gaseous BaMe, name: methylbarium; ωB97X-D3(BJ); Ba-C distance 2.600 Å